First-principles data

GGA-PBE run on As2 Au1 Co1 (11-20) (P-3m1, trigonal), film thickness 7.7 Å finished: specific surface energy = 0.6 J m-2
vdW-DF-cx run on Hf3 S3 Sb2 (10-10) (P-62m, hexagonal), film thickness 6.2 Å (remark: doubtful: it includes the strain energy of another functional's geometry) finished: specific surface energy = 1.6 J m-2
GGA-PBE run on Ba1 Sn1 (001) (Cmcm, orthorhombic), film thickness 11.8 Å finished: specific surface energy = 0.5 J m-2
GGA-PBEsol run on bcc Au (110), film thickness 11.5 Å finished: specific surface energy = 1.0 J m-2; vs expt.: Au (Fm-3m): mean surface energy 1.39 J/m² (at the melting point)
PW91 run on C1 N2 Nb2 V1 (001) (I4/mmm, tetragonal), film thickness 6.7 Å (remark: doubtful: it includes the strain energy of another functional's geometry) finished: specific surface energy = 0.6 J m-2
LDA run on Heusler LiPd2Ga (Fm-3m), (110) surface, 4.2 Å film (remark: doubtful: it includes the strain energy of another functional's geometry) finished: specific surface energy = 1.5 J m-2
PET-OMat-S (machine-learned potential) run on pyrite-type PdAs2 (001), film thickness 8.9 Å finished: specific surface energy = 0.7 J m-2
SevenNet-l3i5 (machine-learned potential) run on L21 LaCu2In (110), film thickness 7.2 Å finished: specific surface energy = 0.8 J m-2